DFT results

hexagonal iron(II) selenide (P6₃/mmc, no. 194) by DFT (PBEsol) → net moment 0.89 μB/atom
orthorhombic Fe₃NiP₂ (Pmn2₁, no. 31) by WC → net moment 0.61 μB/atom
Heusler MnRh2Ge (Fm-3m), (110) surface, 8.5 Å film by PW91 → net moment 1.09 μB/atom
(111) L12-ordered Fe₃Pt surface, 6.5 Å thick layer by DFT (PBE) → net moment 2.28 μB/atom
orthorhombic HfMo₂TiO₈ (Pmmm, no. 47) by AM05+U → net moment 0.33 μB/atom
CoFe (P2/c), (001) surface, 3.4 Å film by DFT (r2SCAN) → net moment 2.45 μB/atom
orthorhombic NbHf₂VO₈ (C222, no. 21) by DFT (PBEsol) → net moment 0.17 μB/atom
orthorhombic Cs₂MnS₂ (Ibam, no. 72) by DFT (r2SCAN) → net moment 1.00 μB/atom
(101) L10 NiFe surface, 12.3 Å thick layer by WC → net moment 1.67 μB/atom
FeCo2 (I4/mmm), (001) surface, 10.6 Å film by DFT (PBEsol) → net moment 1.99 μB/atom
Fe2Ni, (10-10) film, about 10 Å thick ({211} on the underlying cubic axes), with Ru for the outermost Fe by DFT (PBE) → net moment 1.54 μB/atom
monoclinic VSnSe₄ (P2/m, no. 10) by PBE+D3(BJ) → net moment 0.14 μB/atom
rhombohedral Cs₄NaLiCo₂F₁₂ (R3m, no. 160) by DFT (r2SCAN) → net moment 0.40 μB/atom
monoclinic FeNi₆ (C2/m, no. 12) by DFT (PBEsol) → net moment 0.93 μB/atom
(112̄0) hexagonal MnNiGe surface, 4.1 Å thick layer by DFT (PBE) → net moment 1.22 μB/atom
(110) tetragonal Mn₂CdSi surface (P4/mmm, no. 123), 5.8 Å thick layer by DFT (PBEsol) → net moment 1.33 μB/atom
Ni2MnFe (P4/mmm), (110) surface, 7.4 Å film by DFT-LDA → net moment 1.94 μB/atom
(112̄0) rhombohedral CoAg surface (R3̄m, no. 166), 6.8 Å thick layer by revPBE → net moment 0.91 μB/atom
B2 TiCo (Pm-3m), (110) surface, 8.4 Å film by DFT (r2SCAN) (remark: doubtful) → net moment 0.16 μB/atom
(001) orthorhombic CoNiAl₂ surface (Cmcm, no. 63), 8.2 Å thick layer by DFT (PBE) → net moment 0.00 μB/atom
(001) orthorhombic CoCu₃ surface (Cmcm, no. 63), 5.3 Å thick layer by DFT (PBE) → net moment 0.43 μB/atom
TaNi₂, (110) surface slab, thickness ~11 Å, Fe replacing the outermost Ni atoms by DFT (PBE) → net moment 0.44 μB/atom
TiCrO4 (Pmn21), (100) surface, 8.7 Å film by DFT (PBEsol) → net moment 0.33 μB/atom
(100) tetragonal FeCoNi surface (I4mm, no. 107), 3.7 Å thick layer by revPBE → net moment 1.77 μB/atom
Li2MnO2 (P-3m1), (0001) surface, 20.9 Å film by PBE+U → net moment 1.00 μB/atom
(112̄0) hexagonal iron(II) telluride surface, 4.0 Å thick layer by DFT-LDA → net moment 0.62 μB/atom
AuFeSe2 (R3m) by DFT (PBE) → net moment 0.95 μB/atom
orthorhombic BiCrS₂Br₂ (Pmm2, no. 25), 2D form, layer number N = 1 by vdW-DF2 → net moment 0.50 μB/atom
MnPdGe (P-62m), (10-10) surface, 4.1 Å film by DFT (PBEsol) → net moment 1.32 μB/atom
(110) orthorhombic CoNi₃B₂ surface (Fmm2, no. 42), 5.4 Å thick layer by DFT (PBEsol) → net moment 0.10 μB/atom
(112̄0) rhombohedral CoNi surface (R3̄m, no. 166), 7.3 Å thick layer by DFT (PBEsol) → net moment 1.23 μB/atom
(100) monoclinic MnFe₆ surface (C2/m, no. 12), 13.1 Å thick layer by DFT (PBEsol) → net moment 2.12 μB/atom